At the HSE06 level, V_O with added N near the a-Al₂O₃/a-In₃GaZn₂O₈ interface (6.7 Å from interface 2 on the amorphous In₃GaZn₂O₈ side) (remark: one site in one model; a metastable level; the glass itself may hold the carrier; this method missed its lab check) shows a thermodynamic transition level ε(0/-1) relative to the valence band maximum of amorphous In₃GaZn₂O₈ of 1.29 eV.
At the HISS level, In-site Al near the a-HfO₂/a-In₃GaZn₂O₈ interface (3.3 Å from interface 1 on the amorphous In₃GaZn₂O₈ side) (remark: one site in one model; a metastable level in HSE06; the glass itself may hold the carrier; the same calculation in HSE06 missed its lab check) shows a thermodynamic transition level ε(+1/0) relative to the valence band maximum of amorphous In₃GaZn₂O₈ of 0.55 eV.